Calculated properties

In$_4$GaAs$_5$ (Cm) by r2SCAN => a 7.376 Å, length of lattice vector b 21.30 Å, unit-cell parameter c 4.256 Å, theoretical density 5.496 g/cc, nearest-neighbor distance averaged over all atoms 2.570 Å, average distance d$_{avg}$ from Ga to the 4 nearest atoms 2.492 Å
V$_3$Cr$_4$ (R3m), Mn substitutional on vanadium (site 1 of 3), sublattice concentration 1/12 by r2SCAN => a 4.067 Å, unit-cell parameter c 17.48 Å, mean dopant-site bond length (CN = 14) 2.640 Å, volume change per atom -0.822 %
La$_2$PdAl$_6$ (P-3m1) by r2SCAN => a 6.056 Å, unit-cell parameter c 5.873 Å, theoretical density 4.862 g/cc, nearest-neighbor distance averaged over all atoms 2.723 Å, shortest interatomic distance 2.594 Å
HgZn5Te6 (R3) by r2SCAN => a 7.558 Å, unit-cell parameter c 21.56 Å
V$_5$Co (Cmmm) by r2SCAN => a 2.945 Å, length of lattice vector b 12.33 Å, unit-cell parameter c 4.149 Å, theoretical density 6.914 g/cc, nearest-neighbor distance averaged over all atoms 2.507 Å, shortest interatomic distance 2.495 Å
TaSi$_3$C$_4$ (P3m1), Mo substitutional on Si (site 2 of 3), sublattice concentration 1/12 by PBEsol => a 3.153 Å, unit-cell parameter c 10.63 Å, mean dopant-site bond length (CN = 4) 2.015 Å, volume change per atom 1.184 %
TaTi$_3$C$_4$ (Cmmm) by r2SCAN => a 6.173 Å, length of lattice vector b 8.720 Å, unit-cell parameter c 3.090 Å
Ga$_2$NAs (Pmc2$_1$) by r2SCAN => a 3.584 Å, length of lattice vector b 6.222 Å, unit-cell parameter c 5.866 Å